Simulation summary

We ran rev-vdW-DF2 on HI on O-precovered Ru(0001) (quarter monolayer, hcp hollows, 2×2 periodicity) (associative (non-dissociative) adsorption at 0.99 nm⁻²) (remark: not checked against measurements; at best metastable, as a reacted form is lower in r2SCAN+rVV10) and found that its binding energy to the surface (negative if bound) is -0.92 eV.
We ran HSE06 on a N–H defect pair (N_O–Hᵢ) in Si₂N₂O (No. 36) (charge -1, spin 1/2, about Cs symmetry, nucleus: H with 1 N at 1.03 Å, part of the defect, 2.42 Å from the atom with the most spin) (remark: this charge is never the stable one) and found that its ¹H Fermi contact coupling is 153 MHz, its T(¹H) (A∥ = A_iso + 2T) is 1.01 MHz, its local spin population from Voronoi analysis is 0.085 electrons, its site-projected net spin of s character (PAW sphere) is 0.037 electrons and its spin-up minus spin-down p occupation in the atom's PAW sphere is -0.002 electrons.
When I in place of one Mo atom 4.6 Å below the Si-terminated hexagonal MoSi2(10-11) surface is calculated with RPBE on rescaled rev-vdW-DF2 geometries (remark: the same calculation in rev-vdW-DF2 missed its lab check on pure metals; metastable, as a structure with a displaced host atom lies lower), the formation energy of substitutional I on the Mo site relative to HI(g) − 1/2 H₂(g) and Mo(s) is 7.84 eV.
When the gas-phase dissociation AlH3(NCMe)⁻ → AlH2(NCMe) + H⁻ (NCMe: acetonitrile) is calculated with ωB97M-V//ωB97X-D3(BJ) (remark: not checked against measurements), the dissociation energy D_0 is 3.14 eV.
When Zr-doped Pbcn HfO₂ (50 cat.% Zr) (fully relaxed, single Hf₁₆Zr₁₆O₆₄ SQS) is calculated with r2SCAN (remark: not checked against measurements), the ΔE vs. Pca2_1 is 47.0 meV per formula unit.
We ran RPBE-D3//r2SCAN+rVV10 on AlMe2Cl adsorbed on bare diamond(100), with symmetric dimers (2×1) (coverage 0.99 per nm², intact) (remark: the same calculation in r2SCAN+rVV10 missed its lab check; partly dissociated, with a bond stretched by over 18%; at best metastable, as a reacted form is lower in r2SCAN+rVV10) and found that its adsorption energy referenced to ½ [Me2AlCl]2 is -0.53 eV.
We ran CCSD(T)//ωB97X-D3(BJ) on dissociative electron attachment to gas-phase SrH₂ yielding H⁻ and SrH (remark: not checked against measurements) and found that its thermochemical threshold at 0 K is 1.66 eV.
When H atom transfer from adsorbed CH₃OH to the Al-terminated Al₃Ta(110) surface, leaving CH₂OH* is calculated with harmonic transition-state theory on r2SCAN+rVV10//rev-vdW-DF2 (remark: the same calculation in rev-vdW-DF2 missed its lab check on barriers), the base-10 logarithm of the forward reaction rate constant in s⁻¹ at 200 °C is -4.0, the base-10 logarithm of the forward reaction rate constant in s⁻¹ at 300 °C is -1.2, the base-10 logarithm of the forward reaction rate constant in s⁻¹ at 400 °C is 0.8 and the log10 of the reactive sticking probability at 300 °C is -10.5.
When an O atom (bonded to 4 In; 2.97 Å from the defect) at an O vacancy holding one H (charge -1; as H on metal; the missing O was bonded to 2 In and 1 Ga; nearest metals Ga at 2.0 Å, In at 2.7 Å, In at 3.0 Å, In at 3.1 Å and In at 3.4 Å) in amorphous In-Ga-Zn-O (In:Ga:Zn = 10:1:1) is calculated with LAK on r2SCAN geometries (remark: such values missed their lab check; a learned potential made the glass; it may ionize in a larger cell; metals trap two of the electrons, and in HSE06 such forms are almost never as stable as charge +1; includes a lasting rearrangement of the glass), the nuclear quadrupole coupling constant C_Q of ¹⁷O is -2.67 MHz.
We ran PBEsol ΔSCF on r2SCAN+rVV10 geometries on a C atom (in C2F3O; bonded to 3 F and C) of reacted CF3COOH (split into OH (on Co and Si) and C2F3O (on Co and Si)) on clean CoSi₂(111) with the surface stacking sequence Si/Co/Si (adsorbate coverage of 0.91 per nm²) (remark: its lab check passed, but had no case like this; other products may be lower) and found that its C 1s core-level binding energy (CLBE, Fermi-level reference, aligned to one measured peak) is 291.10 eV.
We ran r2SCAN+rVV10//rev-vdW-DF2 on Ta(cyclo[CCHCHCHCH]) adsorbed on Si-terminated TaSi2(10-12) (remark: the same calculation in rev-vdW-DF2 missed its lab check) and found that its formation energy referenced to solid Ta and gas-phase CH₄ and H₂ is 4.68 eV.
When CO₂* → CO* + O* on Ir(111) is calculated with harmonic transition-state theory on RPBE//rev-vdW-DF2, the common logarithm of the rate constant of the back reaction in s⁻¹ per site, at 300 °C and unit coverages is 1.0 and the log10 of the reactive sticking probability at 300 °C is -12.6.
When Si-substituted Pca2₁ HfO₂, 3.12% of cation sites (zero external stress, one special quasi-random Hf₃₁SiO₆₄ cell, domain-wall-free switching with interchange of the spacer and polar layers) is calculated with PBEsol (remark: the same calculation in r2SCAN+rVV10 missed its lab check; another path to the same state is lower; real films switch at far lower fields), the homogeneous-switching coercive field from the path's steepest slope, forward is 13.0 MV/cm and the ideal coercive field from the steepest point of the switching energy profile, backward is 13.0 MV/cm.
When the vapor-phase ligand metathesis of NbF₅ with Zn(C₂H₅)₂ giving Nb(C₂H₅)F₄ and Zn(C₂H₅)F is calculated with collision-limit rate theory on ωB97M-V//ωB97X-D3(BJ) (remark: not checked against measurements; no saddle was found, and the real rate may be far lower), the common logarithm of an upper bound on the second-order rate coefficient in cm³ molecule⁻¹ s⁻¹ at 100 °C in the infinite-pressure limit is -13.7, the common logarithm of an upper bound on the second-order rate coefficient in cm³ molecule⁻¹ s⁻¹ at 200 °C in the infinite-pressure limit is -12.7, the common logarithm of an upper bound on the second-order rate coefficient in cm³ molecule⁻¹ s⁻¹ at 300 °C in the infinite-pressure limit is -12.0 and the common logarithm of an upper bound on the second-order rate coefficient in cm³ molecule⁻¹ s⁻¹ at 400 °C in the infinite-pressure limit is -11.5.
We ran r2SCAN on HfO₂ (No. 14) (baddeleyite structure, a < b < c, β = 100°, (110)[001] shear, all other stress components relaxed) and found that its linear-elastic shear modulus is 93 GPa.
We ran ωB97M-V//ωB97X-D3(BJ) on the gas-phase dissociative ionization e⁻ + SiMe(NH2)2 → Si(NH2)2⁺ + CH3 + 2 e⁻ (remark: not checked against measurements) and found that its thermochemical threshold at 0 K is 9.80 eV.
When monoclinic (P21/c) Hf0.5Zr0.5O2 with Sr on 3.12% of the cation sites and compensating vacancies on 1.56% of the O sites (clamped to the polar phase's (111) plane at +3% biaxial strain, in its own lowest orientation, one quasi-random Zr16Hf15SrO63 cell) is calculated with PBEsol (remark: not checked against measurements), the mean strain-clamped static permittivity, electronic plus ionic is 20.9, the out-of-plane static permittivity at fixed strain, long axis about 55° and twofold axis about 55° from the film normal, with the normal inside the obtuse monoclinic angle is 21.3, the average ion-clamped dielectric constant ε_∞ is 5.21, the lowest principal static dielectric constant at constant strain is 17.1, the intermediate principal static dielectric constant at constant strain is 22.0 and the maximum principal static dielectric constant, strain-clamped is 23.6.
When an isolated Ag⁰–Re⁰ atom pair (lowest-energy electronic solution found, vs. two non-interacting atoms) is calculated with scalar-relativistic PBE0 (remark: not checked against measurements; lacks spin-orbit coupling, which matters here), the energy relative to the separated atoms at R = 1.8 Å is 7.689 eV, the energy relative to the separated atoms at R = 2 Å is 2.514 eV, the energy relative to the separated atoms at R = 2.2 Å is 0.276 eV and the energy relative to the separated atoms at R = 2.4 Å is -0.621 eV.
When gaseous RuBr(CO)2 (name: bromodicarbonylruthenium) is calculated with ωB97M-V without VV10//ωB97X-D3(BJ), the molecular dipole moment is 2.57 D.
We ran PBEsol ΔSCF on r2SCAN+rVV10 geometries on a C atom (bonded to 2 H, C and Zn, and to Al of the surface; C-C 1.54 Å, C-Zn 2.02 Å, C-surface Al 2.31 Å) of intact adsorbed ZnEt2 on bare (0001) surface of α-Al₂O₃ (adsorbate coverage of 0.73 per nm²) (remark: its lab check passed, but had no case like this; at best metastable, as a reacted form is lower) and found that its C 1s core-electron binding energy (CEBE) from the adsorbate-free substrate's vacuum level on a scale anchored to one measured line is 290.17 eV.
When single-atom K on a suspended graphene monolayer with a 21.8° misorientation tilt grain boundary built from pentagons and heptagons (activated state for permeation through the membrane) is calculated with r2SCAN+rVV10 (remark: the spin state depends on the k-mesh), the Hirshfeld atomic spin moment, K is 0.00 μ_B and the total spin moment M_tot is 0 μ_B.
We ran r2SCAN ΔSCF on r2SCAN+rVV10 geometries on an O atom (bonded to C, and to Mo of the surface) of intact adsorbed RuCpEt(CO)2 on clean Mo(110) surface (adsorbate coverage of 0.89 per nm²) (remark: not checked against measurements) and found that its core-level O 1s binding-energy shift (relative to O bonded to C in gaseous RuCpEt(CO)2, after adding the adsorbate-free surface's work function) is -3.28 eV, its initial-state part of the O 1s shift (relative to O bonded to C in gaseous RuCpEt(CO)2, after adding the adsorbate-free surface's work function) is -0.24 eV and its final-state (screening) part of the O 1s shift (relative to O bonded to C in gaseous RuCpEt(CO)2, after adding the adsorbate-free surface's work function) is -3.04 eV.
When an extra Mo atom in amorphous Ni60Nb40 (relaxed from the largest voids, mean over sites) is calculated with r2SCAN (remark: not checked against measurements; a learned potential made the glass; some hops end in hardly any well), the insertion energy at the transition state of the easiest hop, with respect to bulk Mo is 2.41 eV.
When the band of the scissor of SbH2 bonded to Si (one mode per cell) at the reacting site after the step SbH3(g) → SbH2* + H* (at the two atoms of one dimer (bare Si and bare Si)) on bare Si(001) slab with the (2×1) reconstruction (cell area 2.4 nm²) is calculated with rev-vdW-DF2 (remark: the product may have lower forms), the ν̃_harm is 780 cm-1.
We ran RPBE//rev-vdW-DF2 on the reaction CH3NH* → CH2NH* + H* on Si-terminated PtSi(011) (axes b < a < c) (remark: not checked against measurements) and found that its reaction energy E_rxn, non-interacting separate adsorbates is 0.10 eV.
We ran r2SCAN ΔSCF on r2SCAN+rVV10 geometries on a C atom (in C6H6N; bonded to N and 2 C) of the adsorbed product of the step OH* + aniline → NHPh* + H2O on hydroxylated β-Ga2O3(010), with 5.8 terminal OH and 5.8 bridging OH per nm² (coverage 0.73 per nm²) (remark: not checked against measurements; the product may have lower forms) and found that its C 1s binding energy shift vs. C bound to N and 2 C in gaseous aniline is -1.31 eV, its initial-state part of the C 1s shift (relative to C bonded to N and 2 C in gaseous aniline) is -0.20 eV and its final-state (screening) part of the C 1s shift (relative to C bonded to N and 2 C in gaseous aniline) is -1.11 eV.
When polar orthorhombic (Pca21) ZrO2 with Sc on 6.25% of the cation sites and compensating vacancies on 1.56% of the O sites ((111) film at +3% biaxial strain, one quasi-random Zr30Sc2O63 cell, uniform polarization reversal with oxygen crossing the cation planes, through Pbcm) is calculated with r2SCAN (remark: the same calculation in r2SCAN+rVV10 missed its lab check; the polar phase is strongly distorted; real films switch at far lower fields), the homogeneous-switching coercive field from the path's steepest slope, forward is 16.1 MV/cm and the ideal coercive field from the steepest point of the switching energy profile, backward is 16.4 MV/cm.
When one impact of a neutral 15 eV Ar atom on amorphous SiO2 with 1.4 free OH per nm² (incident along the normal, aimed at a point 0.1 Å from the highest Si atom, on a line that passes 1.28 Å from O at the top and 1.96 Å from H 0.1 Å above the top, slab at 0 K, depths below the host's highest atom, negative above it) is calculated with r2SCAN molecular dynamics (remark: one trajectory, not a mean; a learned potential made the glass), the kinetic energy of the projectile at t = 64.3 fs is 2.26 eV, the kinetic energy of the projectile at t = 82.3 fs is 2.56 eV, the kinetic energy of the projectile at t = 100.3 fs is 2.56 eV and the kinetic energy of the projectile at t = 118.3 fs is 2.56 eV.
When Pd3Si (Pnma) is calculated with rev-vdW-DF2 (remark: not checked against measurements; counts from a falsely ferromagnetic state of an element), the harmonic ΔG of formation at 200 °C is -0.593 eV atom⁻¹, the harmonic ΔG of formation at 300 °C is -0.595 eV atom⁻¹ and the harmonic ΔG of formation at 400 °C is -0.597 eV atom⁻¹.
When P substituting for one Nb atom at a depth of 4.1 Å in Si-terminated NbSi₂(10-12) (P does not stay on-site when relaxed) is calculated with r2SCAN+rVV10 on rescaled rev-vdW-DF2 geometries (remark: the same calculation in rev-vdW-DF2 missed its lab check on pure metals; metastable, as a structure with a displaced host atom lies lower), the E_subst for P replacing Nb, with μ(P) = E(PH₃, gas) − (3/2)E(H₂, gas) and μ(Nb) = E(solid Nb) per atom is 4.11 eV.
When an interstitial H atom in fluorite CaF₂ (most stable configuration of each charge state) is calculated with DD-r2SCAN (remark: not checked against measurements), the (+/-) charge transition level above the VBM is 8.30 eV, the pressure derivative of the (+1/-1) level position above the valence-band maximum is 5 meV/GPa and the d[E_C − ε(+1/-1)]/dP is 65 meV/GPa.
When ZrO₂ in the polar orthorhombic Pca2_1 phase ((011) epitaxial film, in-plane biaxial strain +3%) is calculated with PBEsol (remark: not checked against measurements), the a-axis lattice parameter is 5.415 Å, the b-axis lattice parameter is 5.062 Å and the lattice constant c is 5.099 Å.